* SnSSe (C2/m, #12), free-standing 2D crystal, number of layers: 2: HSE06+D3 conduction band minimum below the vacuum level 5.04 eV
* elpasolite-type K<sub>2</sub>LiFeF<sub>6</sub> (Fm-3m, #225), point defect Li<sub>Fe</sub>[0], cell size N<sub>atoms</sub> = 40: DD-RSH-CAM calculated widest band gap in the vicinity of the Fermi level 7.534 eV, calculated energy separation between the highest filled and lowest empty states 0.000 eV, M<sub>tot</sub> per cell 13 μB, maximum local spin moment 4.235 μB
* orthorhombic tungsten diphosphide, point defect Sc<sub>W</sub>, substitution level 1/12: PBEsol electronic density of states near the Fermi level (within about 0.4 eV) 0.223 states/eV per atom
* Pd<sub>7</sub>Al<sub>3</sub> (C2/m, #12), (110) face, film 7.7 angstroms in thickness: r2SCAN electronic density of states near the Fermi level (within about 0.2 eV) 0.320 states/eV per atom
* Sb2Se2Te (R3m), As substituting for Sb (next to 3 Se and 3 Te), 1 in 14: r2SCAN+D3(BJ) (remark: doubtful) c lattice constant 29.54 Å
* CaInAlF<sub>6</sub> (P312, #149): AK13 calculated widest band gap in the vicinity of the Fermi level 6.079 eV, calculated energy separation between the highest filled and lowest empty states 6.079 eV
* CaY<sub>2</sub>Se<sub>4</sub> (Imma, #74), (110) face, film 11.6 angstroms in thickness: HSE06 calculated band gap 2.49 eV
* Ba<sub>2</sub>GaSnAs (P2<sub>1</sub>/m, #11): HSE12s+SOC calculated minimum direct band gap 0.550 eV
* Ca<sub>2</sub>Sn<sub>2</sub>SeS<sub>3</sub> (I4/mmm, #139): PBEsol calculated band gap 0.00 eV
* InGa<sub>3</sub>Al<sub>2</sub>N<sub>6</sub> (P3m1, #156), point defect Cd<sub>Ga</sub> (site 1 of 3), substitution level 1/12: PBEsol substitution energy 3.52 eV
* AuSn<sub>4</sub>Sb<sub>3</sub> (Pmn2<sub>1</sub>, #31), point defect Sn<sub>Au</sub>[0], cell size N<sub>atoms</sub> = 32: PBEsol (remark: doubtful: a reported test of magnetic order or of stability may not show what is said of it) electronic density of states near the Fermi level (within about 0.4 eV) 0.329 states/eV per atom
* Ca3AuIn3Si2 (P-62m): PBEsol ΔH<sub>f</sub> -0.55 eV per atom